Calculations on Rb2TcCl6 (space group Fm-3m, No. 225) with r2SCAN+rVV10 yield a volume of 26.7 Å³/atom.
Calculations on CsLaSn (space group Pnma, No. 62) with r2SCAN yield a volume of 42.6 Å³/atom.
Calculations on La3Y4Ni3 (space group P6_3mc, No. 186) with PBEsol yield a volume of 25.2 Å³/atom.
Calculations on W4Re2C5 (space group R-3m, No. 166) with r2SCAN yield a volume of 10.7 Å³/atom.
With PBE, we obtain for HfTi2Mo2 (space group R-3m, No. 166) a volume of 17.4 Å³/atom.
Calculations on HSI (space group P2_1, No. 4) with r2SCAN+D4 yield a volume of 24.7 Å³/atom.
With r2SCAN, we obtain for PdAuPb (space group Pnma, No. 62) a volume of 19.7 Å³/atom.
Calculations on Li7Mn2Fe7O16 (space group P1, No. 1) with r2SCAN yield a volume of 11.2 Å³/atom.